{"formula": "K3AcNp2Se6", "sg": "C2/m", "xc": "DFT-HSE06", "theoretical band gap [eV]": 1.54}
{"formula": "C4H8ClNO2S", "sg": "P2_1/c", "xc": "r²SCAN+rVV10", "theoretical band gap [eV]": 3.70}
{"formula": "C12H6Cl2N4O5", "sg": "P-1", "xc": "DFT-HSE06", "theoretical band gap [eV]": 3.04}
{"formula": "Cs2LiAsI6", "sg": "Fm-3m", "xc": "DFT-HSE06", "theoretical band gap [eV]": 2.13}
{"formula": "CaMgGa2", "sg": "Fm-3m", "xc": "DFT-HSE06", "theoretical band gap [eV]": 0.00}
{"formula": "Cs6AlAs3", "sg": "P2_1/m", "xc": "r²SCAN+rVV10", "theoretical band gap [eV]": 1.15}
{"formula": "RbTlCuBr4", "sg": "P-1", "xc": "DFT-HSE06", "theoretical band gap [eV]": 1.54}
{"formula": "Ce3BiO4Cl4", "sg": "Pmm2", "xc": "DFT-HSE06", "theoretical band gap [eV]": 3.25}